Computed values

[PBEsol on rescaled r2SCAN geometries] TiC (space group Fm-3m), interstitial O, O takes a site of C and pushes that atom out, under 1 bar of O2, if no compound forms (remark: not checked against measurements; beyond the dilute limit, so only a formal value): log10 of the oxygen solubility (atoms per host atom) at 100 °C = 13.2, log10 of the oxygen solubility (atoms per host atom) at 400 °C = 5.5, log10 of the oxygen solubility (atoms per host atom) at 800 °C = 2.1
[harmonic transition-state theory on rev-vdW-DF2] the reaction NH3* + I* → NH2* + HI* on Mo(111) (remark: this method missed its lab check on barriers; the barrier may be too low, as DFT didn't follow the whole path; the saddle is mainly another motion than the bond's breaking): log10(k_f/s⁻¹) at 200 °C, per site at unit coverages = -9.8, log10(k_f/s⁻¹) at 300 °C, per site at unit coverages = -5.8, log10(k_f/s⁻¹) at 400 °C, per site at unit coverages = -2.9, log10 of the reverse reaction rate per site in s⁻¹ at unit coverages and 300 °C = 8.7
[B2GP-PLYP-D3(BJ)//ωB97X-D3(BJ)] gaseous SbMe2(NiPr2), name: (diisopropylamido)dimethylantimony (remark: not checked against measurements; the ion is at best metastable): adiabatic ionization energy = 6.97 eV, adiabatic electron affinity = -0.63 eV, anion VDE = 0.83 eV
[r2SCAN with a full core hole] a-InGaZnO (In:Ga:Zn = 1:1:4), hydroxyl's O at interstitial H (charge +1) (remark: such values missed their lab check; a learned potential made the glass; most sites include a lasting rearrangement of the glass): standard deviation (1σ) of the O K-edge absorption centroid shift over 23 sites = 0.23 eV, average shift in the center of gravity of the O K-edge absorption relative to the same atom without the defect (4 sites with 1 Ga and 2 Zn nearest neighbors) = 0.92 eV, average shift in the center of gravity of the O K-edge absorption relative to the same atom without the defect (6 sites with 1 In and 2 Zn nearest neighbors) = 1.04 eV, averaged shift in the mean absorption energy of the O K edge relative to the same atom without the defect, 5 sites bonded to 3 Zn = 0.74 eV
[RPBE] Mo diffusion along the Σ13 (31-40)[0001] symmetric tilt grain boundary in hcp Ru (remark: the same calculation in r2SCAN missed its lab check): excess energy of Mo on a substitutional site over the most favorable Mo configuration there = 0.00 eV, substitutional molybdenum–ruthenium vacancy pair energy relative to the most stable molybdenum state there = 1.34 eV, E(Mo interstitial or interstitialcy) − E(most stable Mo state there) = 1.88 eV
[r2SCAN] a-InGaZnO (In:Ga:Zn = 4:1:1), O atom (bonded to 2 In and 1 Ga; 2.85 Å from the defect) at an O vacancy holding two H (charge +2; as one H on metal and a hydroxyl; the missing O was bonded to 3 In and 1 Zn; nearest metals In at 2.1 Å, In at 2.3 Å, Zn at 2.3 Å, In at 2.6 Å and Ga at 3.3 Å) (remark: not checked against measurements; a learned potential made the glass; without the cell's charged background, about 0.2 eV higher per unit of positive charge; with the core hole its sign may differ): initial-state contribution to the O 1s binding energy shift from the average over O atoms in the defect-free film = -0.30 eV, initial-state contribution to the O 1s binding energy shift, referenced to the same atom with no defect present = 0.26 eV
[HSE06] ordered inverse spinel dizinc stannate (space group P4122, No. 91), Al atom occupying a Sn lattice site (remark: the host's gap may be too narrow; not checked against measurements): (+/-) thermodynamic transition level above the valence band edge = 1.02 eV, (+/-) thermodynamic transition level below the conduction band edge = 2.29 eV
[r2SCAN+rVV10] polar orthorhombic (Pca21) Hf0.5Zr0.5O2 with N on 3.12% of the anion sites and compensating vacancies on 1.56% of the O sites, (111) film at +2% biaxial strain, one quasi-random Hf16Zr16O61N2 cell, uniform polarization reversal with the polar and spacer layers swapping roles: average anion displacement relative to the cations = 0.498 Å, effective charge of an anion over its travel = -1.97 e
[rev-vdW-DF2] bilayer of GaSe-type GaInSe2 (Se-In-Ga-Se from the bottom) on SnSe2 in AbC BccB stacking, anion positions in capital letters, lowest plane first, strained to remove the lattice mismatch (remark: not checked against measurements): electrostatic potential difference (vacuum above minus vacuum below) = 303.1 mV, interlayer shear mode (SM) frequency for rigid layers = 13.4 cm-1, rigid-layer compressional mode frequency = 25.8 cm-1
[HISS] near-interface O_i at the GaN(0001)/Al2O3 interface, 3.8 Å from interface 1 into the amorphous Al2O3, Ga-polar (0001) GaN/Al2O3, 2 Al + 1 O neighbours in charge state 0, 3 Al in charge state -2 (remark: one site in one model; the same calculation in HSE06 missed its lab check): effective electron correlation energy, U_eff, of the defect in charge state -1 = -0.68 eV
[r2SCAN on r2SCAN+rVV10 geometries] (NH2 + H)/AlN(10-10) (one Al-NH2 bond per top Al, one N-H bond per top N), surface N atom (bonded to 3 Al, and to Al of the adsorbate; 1.7 Å below the adsorbate-free surface's top heavy atom) beside the adsorbed product of the step N-AlMe2* + N2H4 → N-AlMe(NHNH2)* + CH4 (earlier: AlMe3 monomer binds at N-H and loses Me as CH4), coverage 1.08 × 10¹⁴ cm⁻² (remark: the product may have lower forms): Bader atomic charge q(N) in the electronic ground state = -2.41 e, Q_Bader of N (final state, incl. core-hole charge) = -1.77 e
[r2SCAN] amorphous In2O3, O atom (bonded to 3 In; 1.52 Å from the defect) at interstitial H (charge +1; as a hydroxyl; nearest metals In at 2.6 Å, In at 2.7 Å, In at 2.7 Å, In at 2.9 Å and In at 2.9 Å) (remark: not checked against measurements; a learned potential made the glass; without the cell's charged background, about 0.2 eV higher per unit of positive charge; with the core hole its sign may differ): initial-state contribution to the O 1s binding energy shift from the average over O atoms in the defect-free film = 0.25 eV, initial-state contribution to the O 1s binding energy shift, referenced to the same atom with no defect present = 0.43 eV
[r2SCAN with HSE06 band edges] α-Ga2O3 (space group R-3c), interstitial Ar, with the pure elements as reservoirs (remark: a lower state may be missing; not checked against measurements): E_form (E_F at midgap) = 9.43 eV, thermodynamically stable charge state at E_F = E_VBM + E_g/2 = 2 e
[transition-state theory on r2SCAN+rVV10] a single W adatom on Al(111) under 1.5% of biaxial tension (remark: not checked against measurements; the prefactor is assumed, and may be tenfold off): jump rate per path along the easiest diffusion direction at 25 °C = 3.7e+06 s⁻¹, jump rate per path along the easiest diffusion direction at 100 °C = 8.3e+07 s⁻¹, jump rate per path along the easiest diffusion direction at 250 °C = 3.1e+09 s⁻¹, jump rate per path along the easiest diffusion direction at 400 °C = 2.5e+10 s⁻¹
[rev-vdW-DF2//r2SCAN+rVV10] ZnF2(110) with one added ZnF2 unit, reaction Zn(OCH3)* + F* + Si(CH3)3(OCH3)(g) → Zn(OCH3)2* + SiF(CH3)3(g) at the added Zn atom (originally bonded to 5 F), 1.65 nm² supercell (remark: not checked against measurements): ligand-uptake reaction energy = -0.39 eV
[HSE06] alpha-aluminium oxide, vacancy–Zn complex (V_O–Zn_Al), charge +2, spin 1/2, about C1 symmetry, nucleus: O with 4 Al at 1.87 to 1.96 Å, 3.77 Å from the atom with the most spin: Fermi contact hyperfine coupling a_iso of ¹⁷O = -3.69 MHz, ¹⁷O anisotropic hfi parameter (A∥ − a)/2 = -4.13 MHz, e²qQ/h for ¹⁷O = 2.42 MHz, asymmetry of the EFG tensor = 0.38, integrated spin magnetization in the atom's Voronoi volume = 0.023 electrons, site-projected net spin of s character (PAW sphere) = 0.001 electrons
[TASK] three-N-backbonded Si dangling bond plus SH near the interface between Si3N4 and the polar faces of GaN, interface 2, GaN (000-1) (N face)/amorphous Si3N4, d = 1.0 Å into the Si3N4 (remark: one site in one model; shallow levels aren't counted; a lower structure may be missing; the passivant also bonds to other atoms; the passivant doesn't stay bonded at the defect; the defect moves or rebonds away from this site; a nearby site is lower; a lower state of another sort isn't counted): most stable defect charge state with the Fermi energy at the valence-band maximum of GaN = 4 e, favored charge state under n-type-limit conditions, E_F = E_C of GaN = 0.00 e
[r2SCAN] amorphous indium gallium oxide with an atomic In:Ga ratio of 1:5, Ga atom (bonded to 4 O; 2.81 Å from the defect) at interstitial H (charge +1; as a hydroxyl; nearest metals Ga at 2.5 Å, Ga at 2.6 Å, In at 2.8 Å, Ga at 2.8 Å and Ga at 2.8 Å) (remark: not checked against measurements; a learned potential made the glass; includes a lasting rearrangement of the glass; without the cell's charged background, about 0.2 eV higher per unit of positive charge; with the core hole its sign may differ): initial-state contribution to the Ga 1s binding energy shift from the average over Ga atoms in the defect-free film = 0.16 eV, initial-state contribution to the Ga 1s binding energy shift, referenced to the same atom with no defect present = 0.07 eV
[HSE06] zinc-blende ZnS (space group F-43m), Re on Zn's site: nearest-neighbour Re–S distance, charge state 0 = 2.42 Å, magnitude of the Re displacement from its lattice site for defect charge 0 = 0.02 Å, nearest-neighbour Re–S distance, charge state -1 = 2.38 Å, magnitude of the Re displacement from its lattice site for defect charge -1 = 0.09 Å
[r2SCAN-D4//ωB97X-D3(BJ)] gas-phase dissociative electron attachment e⁻ + GaCl2(iPr-amd) → GaCl(iPr-amd) + Cl⁻, iPr-amd: N,N'-diisopropylacetamidinato (remark: not checked against measurements): thermochemical reaction threshold ΔE(0 K) = 0.92 eV
[PBEsol] Sn at the Σ9 symmetric tilt GB in fcc Ir with boundary plane (114) and tilt axis [1-10], areal solute density 0.8 atoms/nm² (remark: the same calculation in r2SCAN missed its lab check; a lower structure may exist): segregation energy at the most favorable segregation site, referenced to the lowest-energy bulk Ir site (negative means segregation is favorable) = -1.28 eV
[ωB97M-V//ωB97X-D3(BJ)] gas-phase dissociation MnCp(CO)2(OH2) → MnCp(CO)2 + H2O (remark: not checked against measurements; a ground state's spin is unsure): bond strength (BDE, 0 K) = 0.55 eV
[r2SCAN+rVV10] molybdenum(IV) sulfide (MoS2) (space group P63/mmc, No. 194), 2H structure, tensile strain applied along [0001], other strain components free to relax: lateral strain ε_lat normal to the plane containing the load axis and [2-1-10] at 1% longitudinal tensile strain = 0.0 %, lateral strain ε_lat normal to the plane containing the load axis and [2-1-10] at 2.5% longitudinal tensile strain = -0.1 %, lateral strain ε_lat normal to the plane containing the load axis and [2-1-10] at 5% longitudinal tensile strain = -0.1 %, lateral strain ε_lat normal to the plane containing the load axis and [2-1-10] at 7.5% longitudinal tensile strain = -0.1 %, lateral strain ε_lat normal to the plane containing the load axis and [2-1-10] at 8.8% longitudinal tensile strain = -0.1 %, lateral strain ε_lat normal to the plane containing the load axis and [2-1-10] at 10% longitudinal tensile strain = -0.1 %
[RPBE on r2SCAN geometries] zirconium boride (ZrB2) (space group P6/mmm, No. 191), diffusion of interstitial Fe: Fe magnetic moment in the lowest-energy configuration = 0.67 μ_B